At the LAK on r²SCAN geometries level, an O atom (bonded to 1 In, 1 Ga and 1 Zn at 1.81 to 2.05 Å) in amorphous mixed oxide of indium, gallium and zinc in the atomic proportions 4:2:3 (no defects, quench #6) (remark: such values missed their lab check; a learned potential made the glass) shows a quadrupole coupling C_Q of ¹⁷O of 4.58 MHz.
At the HSE06 on r²SCAN geometries level, an O atom (bonded to 1 Ga and 2 Zn; 3.62 Å from the defect) at an O vacancy (charge +2; the missing O was bonded to 1 In and 2 Ga; nearest metals In at 2.5 Å, Ga at 2.6 Å, Ga at 2.8 Å, Zn at 3.3 Å and Zn at 3.3 Å) in reduced-density amorphous InGaZnO4 (ρ = 4.75 g cm⁻³) (remark: such values missed their lab check; a learned potential made the glass) shows a quadrupole coupling C_Q of ¹⁷O of 5.31 MHz.
According to r2SCAN, an O atom (bonded to 3 Ga at 1.82 to 1.91 Å) in Ga2O3 in the amorphous phase (no defects, quench #4) (remark: such values missed their lab check; a learned potential made the glass) has a quadrupole coupling C_Q of ¹⁷O of 6.71 MHz and a field-gradient asymmetry η of 0.11.
According to r2SCAN, an O atom (bonded to 4 In; 2.85 Å from the defect) at an O vacancy (charge +2; the missing O was bonded to 2 In and 1 Zn; nearest metals Zn at 2.0 Å, In at 2.4 Å, In at 2.5 Å, In at 3.4 Å and In at 3.5 Å) in amorphous mixed oxide of indium, gallium and zinc in the atomic proportions 5:1:3 (remark: such values missed their lab check; a learned potential made the glass) has a quadrupole coupling C_Q of ¹⁷O of -2.76 MHz and a field-gradient asymmetry η of 0.76.
At the LAK on r²SCAN geometries level, an O atom (bonded to 1 Ga and 2 Zn; to 1 Ga and 3 Zn without the defect; 2.23 Å from the defect) at interstitial H (charge +1; as a hydroxyl; nearest metals Zn at 2.4 Å, Zn at 2.5 Å, In at 2.6 Å, Zn at 2.7 Å and Zn at 3.0 Å) in amorphous mixed oxide of indium, gallium and zinc in the atomic proportions 1:3:2 (remark: such values missed their lab check; a learned potential made the glass) shows a quadrupole coupling C_Q of ¹⁷O of 2.44 MHz.
At the HSE06 on r²SCAN geometries level, an O atom (neighbours Ga at 1.97 Å (which has 3 O), Zn at 2.01 Å (4 O), In at 2.15 Å (4 O), In at 2.32 Å (6 O); 2.5 Å from the defect) at an O vacancy (charge 0; the missing O was bonded to 1 In, 1 Ga and 1 Zn; nearest metals Ga at 1.5 Å, Zn at 1.6 Å, In at 2.2 Å, Zn at 3.3 Å and Zn at 3.4 Å) in amorphous mixed oxide of indium, gallium and zinc in the atomic proportions 2:1:2 (remark: such values missed their lab check; a learned potential made the glass) shows a quadrupole coupling C_Q of ¹⁷O of 1.83 MHz and a field-gradient asymmetry η of 0.38.
According to r²SCAN with semicore states, an O atom (bonded to 1 In, 2 Ga and 1 Zn at 1.94 to 2.28 Å) in amorphous mixed oxide of indium, gallium and zinc in the atomic proportions 1:4:1 (no defects, quench #2) (remark: such values missed their lab check; a learned potential made the glass) has a quadrupole coupling C_Q of ¹⁷O of 2.18 MHz.
At the r2SCAN level, an O atom (bonded to 2 In and 1 Ga; 2.34 Å from the defect) at interstitial H (charge -1; as a hydroxyl; nearest metals In at 2.4 Å, In at 2.7 Å, In at 2.7 Å, In at 2.8 Å and In at 3.0 Å) in a-InGaO (In:Ga = 1:2) (remark: such values missed their lab check; a learned potential made the glass; it may ionize in a larger cell; metals trap two of the electrons, and in HSE06 such forms are almost never as stable as charge +1; includes a lasting rearrangement of the glass) shows a quadrupole coupling C_Q of ¹⁷O of 6.30 MHz and a field-gradient asymmetry η of 0.12.
At the r2SCAN level, an O atom (bonded to 1 In and 3 Zn; 3.88 Å from the defect) at interstitial H (charge -1; as a hydroxyl; nearest metals Zn at 2.2 Å, In at 2.4 Å, Zn at 2.5 Å, In at 2.6 Å and Zn at 2.6 Å) in a-InZnO (In:Zn = 1:3) (remark: such values missed their lab check; a learned potential made the glass; it may ionize in a larger cell; metals trap two of the electrons, and in HSE06 such forms are almost never as stable as charge +1; includes a lasting rearrangement of the glass; the sign means little, as η is near 1) shows a quadrupole coupling C_Q of ¹⁷O of 2.61 MHz and a field-gradient asymmetry η of 0.96.